orthorhombic RhPTe (Pca2_1) by DFT (r2SCAN) -> mean Rh Bader volume 16.4 Å^3, mean P Bader volume 16.7 Å^3, mean Te Bader volume 22.9 Å^3
monoclinic LaOHBr2 (P2_1/m) by r2SCAN+rVV10 -> mean La Bader volume 20.3 Å^3, mean O Bader volume 14.6 Å^3, mean H Bader volume 2.1 Å^3, mean Br Bader volume 33.1 Å^3
triclinic C9H15NO7S (P1) by r2SCAN+rVV10 -> mean C Bader volume 6.9 Å^3, mean H Bader volume 5.8 Å^3, mean O Bader volume 14.4 Å^3, mean N Bader volume 17.8 Å^3, mean S Bader volume 4.0 Å^3
rhombohedral Sr4N2Br (R-3m) by r2SCAN+rVV10 -> mean Sr Bader volume 26.2 Å^3, mean N Bader volume 22.7 Å^3, mean Br Bader volume 35.2 Å^3
Ni3PtO6 (P21/c) by r2SCAN+U -> mean Ni Bader volume 8.5 Å^3, mean Pt Bader volume 11.7 Å^3, mean O Bader volume 10.3 Å^3
YMg2Co9 (R-3m) by DFT (r2SCAN) -> mean Y Bader volume 14.0 Å^3, mean Mg Bader volume 5.7 Å^3, mean Co Bader volume 15.2 Å^3
Ta6Mo5Si (Immm) by DFT (r2SCAN) -> mean Ta Bader volume 15.3 Å^3, mean Mo Bader volume 17.6 Å^3, mean Si Bader volume 17.9 Å^3
α-K2Te2 by r2SCAN+rVV10 -> mean K Bader volume 24.1 Å^3, mean Te Bader volume 56.4 Å^3